HSE gives YCoSi (#129) (remark: doubtful: it relaxed to a cell whose proportions differ from the given one's by over 8%; without LO-TO splitting) a highest zone-center phonon frequency of 318 cm⁻¹.